Simulation summary

the gas-phase ion-pair formation e⁻ + ZnEt(iPr) → ZnEt⁻ + iPr⁺ + e⁻ by PBE0-D3(BJ)//ωB97X-D3(BJ) (remark: not checked against measurements) → thermochemical threshold energy at 0 K 9.10 eV
gas-phase dissociative electron attachment e⁻ + Mo(NtBu)2F2 → Mo(NtBu)F2⁻ + NtBu by B2GP-PLYP-D3(BJ)//ωB97X-D3(BJ) (remark: not checked against measurements) → thermochemical threshold energy at 0 K 3.89 eV
the gas-phase ion-pair formation e⁻ + SnEtCl → SnCl⁻ + C2H5⁺ + e⁻ by r2SCAN-D4//ωB97X-D3(BJ) (remark: not checked against measurements) → thermochemical threshold energy at 0 K 8.78 eV
gas-phase dissociative ionization e⁻ + CrMe → Cr⁺ + CH3 + 2 e⁻ by ωB97M-V//ωB97X-D3(BJ) (remark: not checked against measurements) → thermochemical threshold energy at 0 K 8.74 eV
AlCl₃⁻ + NH₃ channel of dissociative attachment to AlCl₃(NH₃) in the gas phase by ωB97M-V//ωB97X-D3(BJ) (remark: not checked against measurements) → thermochemical threshold energy at 0 K 0.33 eV
gas-phase DEA reaction TaH₂Cl₂ + e⁻ → TaH₂Cl⁻ + Cl by PBE0-D3(BJ)//ωB97X-D3(BJ) (remark: not checked against measurements; a ground state's spin is unsure) → thermochemical threshold energy at 0 K 3.89 eV
gas-phase dissociative electron attachment e⁻ + EtCOMe → CH3CHC(O)CH3 + H⁻, parent molecule: 2-butanone by r2SCAN-D4//ωB97X-D3(BJ) (remark: not checked against measurements) → thermochemical threshold energy at 0 K 2.90 eV
gas-phase ion-pair dissociation e⁻ + CH₂ → CH⁺ + H⁻ + e⁻ by CCSD(T)//ωB97X-D3(BJ) (remark: not checked against measurements) → thermochemical threshold energy at 0 K 14.15 eV
the gas-phase dissociative ionization e⁻ + ScCl3(SMe2) → ScCl3 + Me2S⁺ + 2 e⁻ by r2SCAN-D4//ωB97X-D3(BJ) (remark: not checked against measurements) → thermochemical threshold energy at 0 K 9.74 eV
gas-phase DEA reaction InHBr + e⁻ → InBr⁻ + H by PBE0-D3(BJ)//ωB97X-D3(BJ) (remark: not checked against measurements) → thermochemical threshold energy at 0 K 0.21 eV
gas-phase dissociative ionization e⁻ + Mo(cod)(CO) → Mo(CO)⁺ + cod + 2 e⁻, cod: 1,5-cyclooctadiene by B2GP-PLYP-D3(BJ)//ωB97X-D3(BJ) (remark: not checked against measurements) → thermochemical threshold energy at 0 K 9.62 eV
gas-phase dissociative electron attachment e⁻ + SeMe(NHMe) → Se(NHMe) + CH3⁻ by PBE0-D3(BJ)//ωB97X-D3(BJ) (remark: not checked against measurements) → thermochemical threshold energy at 0 K 2.29 eV
the gas-phase dissociative electron attachment e⁻ + SiH2Me2 → SiH2Me + CH3⁻ by B2GP-PLYP-D3(BJ)//ωB97X-D3(BJ) (remark: not checked against measurements) → thermochemical threshold energy at 0 K 3.80 eV
gas-phase dissociative electron attachment e⁻ + GaMe2(OAc) → GaMe2⁻ + OAc by PBE0-D3(BJ)//ωB97X-D3(BJ) (remark: not checked against measurements) → thermochemical threshold energy at 0 K 3.90 eV
inelastic electron–InCl₂(NC₄H₈) collision yielding the anion Cl⁻ and an InCl(NC₄H₈)⁺ cation made of loosely bound fragments in the gas phase, ligand: pyrrolidino by PBE0-D3(BJ)//ωB97X-D3(BJ) (remark: not checked against measurements) → thermochemical threshold energy at 0 K 5.00 eV
gas-phase ion-pair formation e⁻ + InMe2 → InMe⁺ + CH3⁻ + e⁻ by r2SCAN-D4//ωB97X-D3(BJ) (remark: not checked against measurements) → thermochemical threshold energy at 0 K 8.45 eV
gas-phase DEA reaction GaFI₂ + e⁻ → GaI₂⁻ + F by B2GP-PLYP-D3(BJ)//ωB97X-D3(BJ) (remark: not checked against measurements) → thermochemical threshold energy at 0 K 1.95 eV
gas-phase dissociative electron attachment e⁻ + MoCl4(NEtMe) → MoCl4⁻ + NEtMe by ωB97M-V//ωB97X-D3(BJ) (remark: not checked against measurements) → thermochemical threshold energy at 0 K -1.22 eV
gas-phase DEA reaction AlFI₂ + e⁻ → AlFI⁻ + I by r2SCAN-D4//ωB97X-D3(BJ) (remark: not checked against measurements) → thermochemical threshold energy at 0 K 1.13 eV
gas-phase dissociative ionization e⁻ + BMe(NEtMe) → BMe⁺ + NEtMe + 2 e⁻ by ωB97M-V//ωB97X-D3(BJ) (remark: not checked against measurements) → thermochemical threshold energy at 0 K 12.78 eV
gas-phase dissociative ionization e⁻ + ZnEt(OMe) → Zn(OMe)⁺ + C2H5 + 2 e⁻ by r2SCAN-D4//ωB97X-D3(BJ) (remark: not checked against measurements) → thermochemical threshold energy at 0 K 11.21 eV
gas-phase dipolar dissociation e⁻ + Cu(PF₃) → Cu⁺ + PF₃⁻ + e⁻ by PBE0-D3(BJ)//ωB97X-D3(BJ) (remark: not checked against measurements) → thermochemical threshold energy at 0 K 8.53 eV
gas-phase dissociative electron attachment e⁻ + SnMe(OMe) → Sn(OMe)⁻ + CH3 by r2SCAN-D4//ωB97X-D3(BJ) (remark: not checked against measurements) → thermochemical threshold energy at 0 K 1.23 eV
the gas-phase dissociative electron attachment e⁻ + AlCl2(NC4H8) → AlCl(NC4H8)⁻ + Cl, ligand: pyrrolidino by PBE0-D3(BJ)//ωB97X-D3(BJ) (remark: not checked against measurements) → thermochemical threshold energy at 0 K 3.30 eV